First-principles data

When CdZnSe2 [R3m] (+4.5% biaxial strain in the (0001) plane) is calculated with PBEsol, the atomic volume is 26.6 Å³ per atom.
We ran PBEsol on InB3N4 [P-43m, #215] and found that its atomic volume is 8.0 Å³ per atom.
When Zn4SnSiO8 [I-4, #82] ((110) biaxial strain, ε = -0.5%) is calculated with PBEsol, the atomic volume is 12.2 Å³ per atom.
When MoIrSiGe [Pmm2, #25] (under 9 GPa pressure) is calculated with WC, the N(E) within ~0.4 eV of EF is 0.514 states/eV per atom.
When HfSSe [P-3m1, #164] is calculated with rev-vdW-DF2, the computed band gap Eg is 0.23 eV.
When AuAl2Bi2 [C2/c] is calculated with MACE-MPA-0 (machine-learned potential), the atomic volume is 24.5 Å³ per atom.
We ran PBE+D4 on SrAuSi3 [I4mm, #107] ((001) biaxial strain, ε = +2.25%) and found that its atomic volume is 19.4 Å³ per atom.
We ran PBE+D3(BJ) on PbTiCSn [Pmm2, #25] (under 1 GPa pressure) and found that its cell parameter a is 3.465 angstrom, its cell length b is 3.510 angstrom, its lattice constant c is 7.040 angstrom, its ρ is 7.481 g/cm^3, its average nearest-neighbor distance ⟨dNN⟩ is 2.262 angstrom and its minimum distance from Sn to its nearest neighbors is 2.145 angstrom.
We ran SevenNet-0+D3(BJ) (machine-learned potential) on KCdSb [P4/nmm, #129] (+1.5% strain along the [110] axis, no transverse cell relaxation) and found that its lowest ω_opt(Γ) (< 0 if imaginary) is 33.80 1/cm.
When HfZr2N3 [Cmcm, #63] is calculated with PBEsol, the formation energy is -1.97 eV/atom.
We ran PET-OMat-S (machine-learned potential) on LaYO3 [Cm] (-1% biaxial strain in the (001) plane) and found that its atomic volume is 15.3 Å³ per atom.
We ran PBEsol on Zn2TiSnO6 [R3, #146] (lattice fixed to that of Cd2TiSnO6) (remark: doubtful) and found that its reciprocal of the direction-averaged inverse hole effective mass is 1.269 m_0.